First-principles data

According to LDA, rhombohedral WSrF6 [R-3m, rhombohedral] has a V/N of 12.5 A^3/atom.